| compound | system | functional | remark | result |
|---|---|---|---|---|
| In-Zn-O in the amorphous phase (In:Zn at. ratio 1:3) | metal with a share of the trapped electrons at interstitial H (charge -1; with two electrons trapped on metals) | HSE06 on r²SCAN geometries | such values missed their lab check; a learned potential made the glass; most sites may ionize in a larger cell; some sites include a lasting rearrangement of the glass; most sites are probably less stable than at charge +1 | size of the quadrupole coupling C_Q of ⁶⁷Zn (mean over 20 sites where that is Zn) 23.3 MHz; size of the quadrupole coupling C_Q of ⁶⁷Zn (lowest of 20 sites where that is Zn) 11.3 MHz; size of the quadrupole coupling C_Q of ⁶⁷Zn (highest of 20 sites where that is Zn) 44.5 MHz; scatter (1σ) of the size of the quadrupole coupling C_Q of ⁶⁷Zn (over 20 sites where that is Zn) 8.7 MHz |
| non-crystalline In–Ga–Zn oxide with [In]:[Ga]:[Zn] = 1:3:6 | nearest metal to an H on metal at an O vacancy holding two H (charge 0) | r2SCAN | such values missed their lab check; a learned potential made the glass | size of the quadrupole coupling C_Q of ⁶⁷Zn (mean over 7 sites where that is Zn) 30.0 MHz; size of the quadrupole coupling C_Q of ⁶⁷Zn (lowest of 7 sites where that is Zn) 13.1 MHz; size of the quadrupole coupling C_Q of ⁶⁷Zn (highest of 7 sites where that is Zn) 44.8 MHz; scatter (1σ) of the size of the quadrupole coupling C_Q of ⁶⁷Zn (over 7 sites where that is Zn) 11.0 MHz |
| Ga-Zn-O in the amorphous phase (Ga:Zn at. ratio 1:5) | nearest metal to an H on metal at an O vacancy holding one H (charge +1) | LAK on r²SCAN geometries | such values missed their lab check; a learned potential made the glass; some sites include a lasting rearrangement of the glass | size of the quadrupole coupling C_Q of ⁶⁷Zn (mean over 12 sites where that is Zn) 19.1 MHz; size of the quadrupole coupling C_Q of ⁶⁷Zn (lowest of 12 sites where that is Zn) 3.9 MHz; size of the quadrupole coupling C_Q of ⁶⁷Zn (highest of 12 sites where that is Zn) 32.7 MHz; scatter (1σ) of the size of the quadrupole coupling C_Q of ⁶⁷Zn (over 12 sites where that is Zn) 7.5 MHz; size of the quadrupole coupling C_Q of ⁷¹Ga (mean over 10 sites where that is Ga) 12.9 MHz; size of the quadrupole coupling C_Q of ⁷¹Ga (lowest of 10 sites where that is Ga) 7.1 MHz |
| non-crystalline In–Ga–Zn oxide with [In]:[Ga]:[Zn] = 1:3:2 | metal atom (of those within 4 Å) whose 1s level changes most at an O vacancy (charge +2) | HSE06 on r²SCAN geometries | such values missed their lab check; a learned potential made the glass; some sites include a lasting rearrangement of the glass | size of the quadrupole coupling C_Q of ⁶⁷Zn (mean over 13 sites where that is Zn) 37.5 MHz; size of the quadrupole coupling C_Q of ⁶⁷Zn (lowest of 13 sites where that is Zn) 8.9 MHz; size of the quadrupole coupling C_Q of ⁶⁷Zn (highest of 13 sites where that is Zn) 56.5 MHz; scatter (1σ) of the size of the quadrupole coupling C_Q of ⁶⁷Zn (over 13 sites where that is Zn) 16.0 MHz; size of the quadrupole coupling C_Q of ⁶⁷Zn (mean over the 4 sites where it's bonded to 3 O) 52.6 MHz; size of the quadrupole coupling C_Q of ⁶⁷Zn (mean over the 7 sites where it's bonded to 4 O) 29.1 MHz |
| Ga-Zn-O in the amorphous phase (Ga:Zn at. ratio 2:1) | metal atom (of those within 4 Å) whose 1s level changes most at interstitial H (charge +1) | HSE06 on r²SCAN geometries | such values missed their lab check; a learned potential made the glass; some sites include a lasting rearrangement of the glass | size of the quadrupole coupling C_Q of ⁶⁷Zn (mean over 13 sites where that is Zn) 26.9 MHz; size of the quadrupole coupling C_Q of ⁶⁷Zn (lowest of 13 sites where that is Zn) 11.0 MHz; size of the quadrupole coupling C_Q of ⁶⁷Zn (highest of 13 sites where that is Zn) 43.7 MHz; scatter (1σ) of the size of the quadrupole coupling C_Q of ⁶⁷Zn (over 13 sites where that is Zn) 8.9 MHz; size of the quadrupole coupling C_Q of ⁷¹Ga (mean over 19 sites where that is Ga) 19.5 MHz; size of the quadrupole coupling C_Q of ⁷¹Ga (lowest of 19 sites where that is Ga) 6.8 MHz |
| melt-quenched amorphous InGaZnO$_{4}$ (quench rate 270 K/ps) | nearest metal to an H on metal at an O vacancy holding one H (charge -1; with two electrons trapped on metals) | HSE06 on r²SCAN geometries | such values missed their lab check; a learned potential made the glass; most sites may ionize in a larger cell; most sites include a lasting rearrangement of the glass; most sites are probably less stable than at charge +1 | size of the quadrupole coupling C_Q of ⁶⁷Zn (mean over 9 sites where that is Zn) 28.7 MHz; size of the quadrupole coupling C_Q of ⁶⁷Zn (lowest of 9 sites where that is Zn) 17.4 MHz; size of the quadrupole coupling C_Q of ⁶⁷Zn (highest of 9 sites where that is Zn) 54.3 MHz; scatter (1σ) of the size of the quadrupole coupling C_Q of ⁶⁷Zn (over 9 sites where that is Zn) 13.1 MHz |
| amorphous In-Zn oxide (In:Zn = 1:5) | nearest metal to an H on metal at an O vacancy holding two H (charge 0) | HSE06 on r²SCAN geometries | such values missed their lab check; a learned potential made the glass | size of the quadrupole coupling C_Q of ⁶⁷Zn (mean over 10 sites where that is Zn) 21.5 MHz; size of the quadrupole coupling C_Q of ⁶⁷Zn (lowest of 10 sites where that is Zn) 9.4 MHz; size of the quadrupole coupling C_Q of ⁶⁷Zn (highest of 10 sites where that is Zn) 55.5 MHz; scatter (1σ) of the size of the quadrupole coupling C_Q of ⁶⁷Zn (over 10 sites where that is Zn) 14.6 MHz |
| non-crystalline In–Ga–Zn oxide with [In]:[Ga]:[Zn] = 1:4:1 | nearest metal to an H on metal at interstitial H (charge -1) | HSE06 on r²SCAN geometries | such values missed their lab check; a learned potential made the glass; some sites include a lasting rearrangement of the glass; most sites probably have a lower form | size of the quadrupole coupling C_Q of ⁶⁷Zn (mean over 5 sites where that is Zn) 24.8 MHz; size of the quadrupole coupling C_Q of ⁶⁷Zn (lowest of 5 sites where that is Zn) 15.5 MHz; size of the quadrupole coupling C_Q of ⁶⁷Zn (highest of 5 sites where that is Zn) 30.4 MHz; scatter (1σ) of the size of the quadrupole coupling C_Q of ⁶⁷Zn (over 5 sites where that is Zn) 5.8 MHz; size of the quadrupole coupling C_Q of ⁷¹Ga (mean over 21 sites where that is Ga) 19.7 MHz; size of the quadrupole coupling C_Q of ⁷¹Ga (lowest of 21 sites where that is Ga) 5.8 MHz |